DFT results

Sc2MnS3 [Immm] was studied in DFT (r2SCAN) (remark: not the ground state; doubtful: it includes the strain energy of another functional's geometry), where its formation energy per atom equals -1.74 eV atom⁻¹.

AlGa2As2Sb [#156] was studied in DFT (r2SCAN) (remark: doubtful: it includes the strain energy of another functional's geometry), where its formation energy per atom equals -0.39 eV atom⁻¹.